First-principles data

According to r²SCAN, a (103) slab of tetragonal RhB (rhodium monoboride) (space group #109) has a surface energy σ of 1.8 J/m2. At the r2SCAN+U level, a zinc-blende manganese(II) oxide(100) slab shows a surface energy σ of 1.1 J/m2. According to r2SCAN+rVV10, the (112) surface of Li2HfTeO6 (space group Pnn2) (remark: may be polar) has a surface energy σ of 1.4 J/m2. According to r²SCAN, the (100) surface of LiMn2Al (space group F-43m) has a surface energy σ of 1.5 J/m2.